{"formula": "non-crystalline SiO2 bearing 4.1 surface OH groups per nm²", "case": "reaction (O)2GaMe* + H2O → (O)2Ga(OH)* + CH4 (co-reactant's ligand exchange; following O-H* + GaMe3 → O-GaMe2* + CH4 and then O-H* + O-GaMe2* → (O)2GaMe* + CH4; the grafted Ga is bonded to two O of the surface), cell area 1.45 nm²", "xc": "transition-state theory on HSE06-D3(BJ)//r2SCAN+rVV10 with a ωB97M-V cluster correction", "remark": "r2SCAN+rVV10 missed its lab check on barriers; one patch of a glass that a learned potential made", "log10(kf/s⁻¹) at 400 °C starting from the adsorbed pre-reaction complex": -0.2}
{"formula": "(0001) surface of β-Si3N4 terminated by NH2 (6.0 nm⁻²) and NH (6.0 nm⁻²)", "case": "etch step (*N)2(*NH)Sn(NH2) + HF(g) + H2O(g) → (*N)2(*NH)SnF + H2O(g) + NH3(g) (HF replacing NH2, with H2O as the proton's relay; Sn in place of the reacting Si atom), cell area 1.50 nm²", "xc": "transition-state theory on RPBE//r2SCAN+rVV10", "remark": "r2SCAN+rVV10 missed its lab check on barriers; a proton is already shared or passed in the adsorbed state", "log₁₀[k(25 °C)/s⁻¹] for reaction from the adsorbed complex": 7.7, "log₁₀[k(250 °C)/s⁻¹] for reaction from the adsorbed complex": 9.7, "log₁₀[k(600 °C)/s⁻¹] for reaction from the adsorbed complex": 10.8}